{"formula": "Y6Se2S3", "sg": "R-3m", "xc": "r²SCAN", "bulk modulus [GPa]": 81}